Calculated properties

Formula & Space group & System & Theory & Remark & Result \\
\hline
α-quartz SiO2 & P3221 & Hf on Si's site, in the growth that favours it most, with chemical potentials relative to the elements of -2.59 eV for Hf and 0 eV for Si & r2SCAN with HSE06 band edges + a polaron self-interaction correction & not converged with the cell's size; not checked against measurements & formation energy with Fermi level at valence band top (charge +1) 0.95 eV \\
lone V atom on a substrate-free pristine 1H-MoS$_{2}$ single layer & - & - & r2SCAN+rVV10 & not checked against measurements; assumes that the spin changes freely & barrier to pass through the sheet from where it lands 2.54 eV \\